Mg-Pd-Ga compound MgPdGa [P-62m, No. 189] / PBEsol / bulk modulus: 101 GPa
AlGa3S4F4 [P3m1] / PET-MAD-S 1.6+D3(BJ) (machine-learned potential) / bulk modulus: 38 GPa
Li2HgSnS3Te [Cm, No. 8] / PBEsol / bulk modulus: 36 GPa
BaAgHgGa3 [P63/mmc] / r2SCAN / bulk modulus: 55 GPa
Ti2TaAl3 [Cmmm] / PET-OMAD-S (machine-learned potential) / bulk modulus: 119 GPa
rubidium arsenide Rb3As2 [C2/c, No. 15] / PBEsol / bulk modulus: 16 GPa
Ir4CuPd3 [C222] / r2SCAN / bulk modulus: 278 GPa
Ir-Cu-Zn compound Ir3CuZn4 [I4/mmm, No. 139] / PET-OMat-S (machine-learned potential) / bulk modulus: 180 GPa
Fe-Co compound Fe5Co7 [P3m1, No. 156] / SevenNet-l3i5 (machine-learned potential) / bulk modulus: 226 GPa
Ag4TeSeS4 [Cm, No. 8] / PET-OMat-S (machine-learned potential) / bulk modulus: 61 GPa
lanthanum niobium oxide La6NbO12 [R-3, No. 148] / PBEsol / bulk modulus: 134 GPa
MgHg2Se3 [Imm2] / SevenNet-l3i5 (machine-learned potential) / bulk modulus: 42 GPa